Simulation summary

Rb2Na2Sn2Sb2BrCl (R3m) by strained cells' stresses (r2SCAN+rVV10) -> longitudinal modulus M passed to AMSET 42 GPa